crystal & space group & case & method & remark & formation energy [eV] & experimental value \\
\hline
2H-tungsten(IV) selenide & - & neutral Cu interstitial ($\mathrm{Cu_{i}}$), 24-atom supercell, Se-rich conditions & PET-OMat-S+D3(BJ) (machine-learned potential) & - & 1.63 & - \\
HfSSe & - & neutral Hf vacancy (VHf) (next to 1 S and 5 Se) in a sheet, vs. pure elements, 27 atoms/cell & r2SCAN & doubtful: it includes the strain energy of another functional's geometry & 6.81 & - \\
gold (Au) & #225 & neutral monovacancy (VAu), vs. pure elements, 27 atoms/cell & PBEsol & doubtful: it includes the strain energy of another functional's geometry & 1.32 & Au (fcc, Fm-3m): vacancy formation energy = 0.93 eV \\
Au3Ag & R-3m & neutral Au vacancy (site 1 of 4), 32-atom cell, Au-rich & PBEsol & - & 0.53 & - \\